Calculated properties

Formula  Space group  System  Theory  Remark  Result
gas-phase dissociation TeMe(vinyl) → Te(vinyl) + CH3  -  -  B2GP-PLYP-D3(BJ)//ωB97X-D3(BJ)  not checked against measurements  0 K bond dissociation energy 2.18 eV
orthorhombic ScRhGe (scandium rhodium germanide)  No. 62  DFT-r2SCAN optimised structure, b0 < a0 < c0  LAK  -  Sharvin conductance per unit area through the (001) plane 0.239 ×10¹⁵ S/m²; Sharvin conductance per unit area through the (100) plane 0.222 ×10¹⁵ S/m²; Sharvin conductance per unit area through the (010) plane 0.313 ×10¹⁵ S/m²; Sharvin conductance per unit area through the (110) plane 0.291 ×10¹⁵ S/m²; Sharvin conductance per unit area through the (101) plane 0.250 ×10¹⁵ S/m²; Sharvin conductance per unit area through the (011) plane 0.310 ×10¹⁵ S/m²
the reaction SiH2(CH3)2* → SiH2CH3* + CH3* on Ru(0001)  -  -  harmonic transition-state theory on rev-vdW-DF2  this method missed its lab check on barriers; a bond is so stretched that an adsorbate may be little more than its pieces; it probably has a faster way to split; only an estimate, as no saddle converged; a reactant or product has no intact minimum  log₁₀(k_−1/s⁻¹), reverse step, per site with θ = 1 for each reacting adsorbate, T = 300 °C 4.1
O-deficient antipolar orthorhombic (Pbca) Hf0.25Zr0.75O2 with 6.25% of the O sites vacant, uncompensated  -  fully relaxed, single Zr24Hf8O60 SQS  LDA  not checked against measurements  shortest edge length of the pseudo-cubic unit cell 4.972 Å; median of the three pseudocubic lattice parameters 4.981 Å; maximum pseudocubic lattice parameter 5.204 Å
Ta2N  P-31m  Cl migration by the interstitial mechanism, at rest Cl takes a site of N and pushes that atom out  r2SCAN+rVV10 on rescaled r2SCAN geometries  not checked against measurements; the lowest interstitial has a host atom off its site, which may take a high barrier to reach; the small cell strains the saddle, raising its energy; reaching this path from the most stable site may cost more  migration energy for three-dimensional diffusion excluding zero-point energy 2.02 eV; migration energy Em for three-dimensional diffusion including r2SCAN ZPE 2.01 eV
amorphous Si3N4 bearing fluorine and NH in a rearranged geometry  -  one impact of a neutral 25 eV Ar atom, incident along the normal, aimed at a point 0.1 Å from the middle of the widest gap between the top atoms, on a line that passes 0.24 Å from H 1.7 Å below the top and 0.37 Å from N 2.5 Å below the top, slab at 0 K, depths below the host's highest atom, negative above it  r2SCAN molecular dynamics  one trajectory, not a mean; a learned potential made the glass  distance from the impinging particle to its closest neighbor after 1.2 fs of simulation time 2.95 Å; distance from the impinging particle to its closest neighbor after 7.1 fs of simulation time 2.30 Å; distance from the impinging particle to its closest neighbor after 13 fs of simulation time 1.71 Å; distance from the impinging particle to its closest neighbor after 19.7 fs of simulation time 1.62 Å; distance from the impinging particle to its closest neighbor after 24.3 fs of simulation time 1.80 Å; distance from the impinging particle to its closest neighbor after 27.8 fs of simulation time 1.88 Å
Cl interstitial in an amorphous In-Ga mixed oxide (In:Ga = 1:5 by moles of metal)  -  site where it sits as a chloride ion in charge state -1, Cl bonded to two Ga atoms at 2.27 and 2.60 Å, EF at the CBM, relative to ½Cl2  HSE06  a learned potential made the glass; not checked against measurements; one site in one model  formation energy of the defect in the -1 charge state -0.16 eV
transfer of one H atom from adsorbed cyclo[CH2CHCHCHCHCH] to the Cu(111) surface to leave adsorbed C6H6  -  -  rev-vdW-DF2  not checked against measurements  ΔE of reaction with adsorbates at infinite separation -0.51 eV